DFT (PBEsol) run on monoclinic Ag₅V (space group P2/m, No. 10) finished: magnetic moment per atom = 0.0 Bohr magnetons per atom
r2SCAN meta-GGA run on hexagonal CoFeGa (space group P6₃/mmc, No. 194) finished: magnetic moment per atom = 1.3 Bohr magnetons per atom
TM run on monoclinic NbTe₄Ti₂ (space group C2/m, No. 12) finished: magnetic moment per atom = 0.1 Bohr magnetons per atom
MS-PBEl run on orthorhombic Co₂PuSi₂ (space group Fmmm, No. 69), uniaxially strained by +2.25% along [100] (remark: doubtful) finished: magnetic moment per atom = 1.0 Bohr magnetons per atom
HSE06 hybrid DFT run on Ti4TaCrGe4 (space group P3m1) finished: magnetic moment per atom = 0.5 Bohr magnetons per atom
MS-B86bl run on monoclinic Mn₄TiV₃ (space group C2/m, No. 12) finished: magnetic moment per atom = 0.0 Bohr magnetons per atom
optPBE-vdW run on V4Ru3Co (space group P4/mmm) finished: magnetic moment per atom = 0.2 Bohr magnetons per atom
HSE06 hybrid DFT run on tetragonal Ba₂CoNPt (space group P4/mmm, No. 123), external pressure of 6 GPa finished: magnetic moment per atom = 0.0 Bohr magnetons per atom
r2SCAN meta-GGA run on monoclinic MnRh₂Se₄ (space group C2/m, No. 12), lattice parameters set to CoRh₂Se₄ values finished: magnetic moment per atom = 0.7 Bohr magnetons per atom
r2SCAN meta-GGA run on monoclinic Bi₂F₈Fe (space group C2/m, No. 12), +1.5% (001) biaxial strain finished: magnetic moment per atom = 0.4 Bohr magnetons per atom
mTASK run on monoclinic K₂Li₂O₄Rh (space group C2/m, No. 12) finished: magnetic moment per atom = 0.1 Bohr magnetons per atom
HSE06 hybrid DFT run on orthorhombic CrOPSi (space group Pmc2₁, No. 26), ↑↑↓↓ spin order finished: magnetic moment per atom = 0.0 Bohr magnetons per atom
MS-PBEl run on BaLuCuFeO5 (space group P4mm), +1.5% uniaxial strain along [110], other dimensions held (remark: not the ground state) finished: magnetic moment per atom = 0.5 Bohr magnetons per atom
DFT (PBEsol) run on monoclinic copper(II) sulfate (CuSO₄) (space group C2/c, No. 15) finished: magnetic moment per atom = 0.2 Bohr magnetons per atom
r2SCAN meta-GGA run on tetragonal AlCo₄Ni₃ (space group P4/mmm, No. 123), lattice parameters set to Ti₃Co₄Al values finished: magnetic moment per atom = 1.2 Bohr magnetons per atom
SOGGA11 run on tetragonal LaMn₂O₇Sr₂ (space group I4mm, No. 107), (100)-layered antiferromagnetic order finished: magnetic moment per atom = 0.0 Bohr magnetons per atom
HSE06 hybrid DFT run on orthorhombic Li₃NpS₄ (space group Pmmm, No. 47) finished: magnetic moment per atom = 0.2 Bohr magnetons per atom
OFR2 run on hexagonal Mn₅Ni (space group P6₃/mmc, No. 194) (remark: doubtful) finished: magnetic moment per atom = 0.8 Bohr magnetons per atom
r2SCAN meta-GGA run on monoclinic Br₂CrI (space group C2, No. 5), (100)-layered antiferromagnetic order finished: magnetic moment per atom = 0.0 Bohr magnetons per atom
r2SCAN meta-GGA run on cubic BiErPd (space group F4̄3m, No. 216) finished: magnetic moment per atom = 1.0 Bohr magnetons per atom
mTASK run on tetragonal Ag₂Ge₂Sm (space group I4/mmm, No. 139), +1% (001) biaxial strain finished: magnetic moment per atom = 1.1 Bohr magnetons per atom
HSE06 hybrid DFT run on hexagonal GaUZn (space group P6₃/mmc, No. 194) finished: magnetic moment per atom = 1.0 Bohr magnetons per atom
PBEsol+SOC run on PuS (space group Pm-3m) finished: magnetic moment per atom = 2.7 Bohr magnetons per atom
DFT-LDA run on tetragonal AuGdOSe (space group P4/nmm, No. 129) finished: magnetic moment per atom = 1.8 Bohr magnetons per atom